Formula  System  Method  Remark  Harmonic vibrational wavenumber ν̃ [1/cm]
amorphous SiO2 surface model (OH coverage = 4.1 nm⁻²)  gain peak (mostly the antisymmetric deformation of CH3 bonded to O) in the infrared difference spectrum (after less before, reacting groups only, field normal to the surface, 20 cm-1 line width) of the step O-H* + SiMe3(OMe) → O-SiMe2(OMe)* + CH4, computational cell 1.5 nm² in area  r2SCAN+rVV10  such values missed their lab check in r2SCAN+rVV10; one small patch, and a learned potential made the glass; the product may have lower forms  1482